[r2SCAN] Y6MgAl5 (space group Cmmm): Y–Al nearest-neighbor distance = 3.09 Å, Y–Mg nearest-neighbor distance = 3.17 Å
[r2SCAN] Ca3La2Pt4 (space group P21/c): shortest Pt–Pt distance = 2.76 Å, Ca–Pt nearest-neighbor distance = 2.92 Å, La–Pt nearest-neighbor distance = 3.00 Å